Simulation summary

| Formula | Space group | System | Theory | Remark | O 1s core-level shift (CLS) referenced to the ideal bulk crystal [eV] |
|---|---|---|---|---|---|
| α-quartz silica | P3₂21, No. 154 | O–S complex (Oᵢ–S_O), charge 0, atom: O with 1 Si at 1.63 Å and 1 S at 1.69 Å, 1.7 Å from the defect | HSE06 ΔSCF on r²SCAN geometries | such values missed their lab check | -0.06 |